Relaxed structures from a DFT study of the gas-phase ligand exchange Ti(CH3)Cl3 + Al(C2H5)3 → Ti(C2H5)Cl3 + Al(C2H5)2(CH3)

They can include metastable forms and fragments. Learned potentials proposed many of the starting structures.

The products' complex (1 Al, 7 C, 3 Cl, 18 H and 1 Ti atoms, singlet), relaxed in ωB97X-D3(BJ):
30
pbc="F F F"
Ti -1.595 -1.775 1.192
C -0.594 1.902 -2.483
H -0.381 1.224 -3.327
H -0.118 2.87 -2.725
H -1.682 2.078 -2.463
Cl -1.42 -0.944 -0.873
Cl -2.792 -0.634 2.591
Cl -2.198 -3.858 1.147
Al 0.08 1.208 -0.777
C -0.656 1.942 0.897
H 0.008 2.774 1.204
H -0.586 1.225 1.735
C -2.097 2.458 0.767
H -2.166 3.259 0.013
H -2.788 1.662 0.441
H -2.497 2.863 1.713
C 1.845 0.331 -0.755
H 2.018 -0.217 0.189
H 2.593 1.148 -0.735
C 2.127 -0.58 -1.959
H 2.037 -0.027 -2.909
H 1.407 -1.415 -2.019
H 3.137 -1.026 -1.937
C 0.245 -1.826 1.969
H 0.547 -0.765 1.9
H 0.132 -2.09 3.035
C 1.163 -2.767 1.193
H 2.213 -2.608 1.487
H 0.909 -3.819 1.385
H 1.109 -2.594 0.106

The reactants' complex (1 Al, 7 C, 3 Cl, 18 H and 1 Ti atoms, singlet), relaxed in ωB97X-D3(BJ):
30
pbc="F F F"
Ti 0.451 2.725 1.144
C -0.778 3.047 -0.402
H -1.205 4.057 -0.296
H -1.568 2.281 -0.384
H -0.181 2.969 -1.325
Cl 1.851 4.368 1.017
Cl -0.768 2.854 2.925
Cl 1.522 0.803 0.817
Al -0.308 -0.84 -0.069
C -0.452 -0.217 -1.936
H -0.833 -1.095 -2.495
H -1.252 0.539 -2.037
C 0.828 0.282 -2.625
H 0.673 0.522 -3.691
H 1.634 -0.468 -2.576
H 1.227 1.192 -2.146
C -1.715 -0.357 1.227
H -2.642 -0.856 0.883
H -1.97 0.718 1.203
C -1.407 -0.789 2.669
H -0.483 -0.318 3.046
H -2.212 -0.53 3.378
H -1.251 -1.878 2.734
C 0.77 -2.434 0.336
H 1.096 -2.389 1.391
H 0.091 -3.308 0.291
C 1.978 -2.676 -0.581
H 2.542 -3.587 -0.318
H 1.67 -2.78 -1.635
H 2.692 -1.835 -0.543

An intermediate (1 Al, 7 C, 3 Cl, 18 H and 1 Ti atoms, singlet), relaxed in ωB97X-D3(BJ):
30
pbc="F F F"
Ti -2.056 -0.815 0.521
C -0.128 -2.153 -0.114
H 0.731 -2.424 0.528
H -0.892 -2.903 0.115
H 0.147 -2.326 -1.17
Cl -3.155 -1.965 -1.026
Cl -2.287 -2.113 2.304
Cl -3.476 0.829 0.965
Al 0.277 -0.172 -0.052
C 2.089 0.304 -0.573
H 2.388 1.243 -0.073
H 2.776 -0.466 -0.178
C 2.279 0.433 -2.094
H 1.65 1.234 -2.517
H 3.321 0.664 -2.369
H 2.007 -0.498 -2.619
C -0.338 0.344 1.812
H -1.27 0.463 2.38
H -0.039 1.396 1.626
C 0.701 -0.372 2.69
H 1.677 -0.489 2.188
H 0.894 0.183 3.622
H 0.349 -1.377 2.962
C -1.187 0.616 -1.226
H -0.657 0.224 -2.119
H -2.239 0.453 -1.492
C -0.938 2.123 -1.056
H -1.559 2.527 -0.245
H 0.113 2.36 -0.814
H -1.18 2.678 -1.977
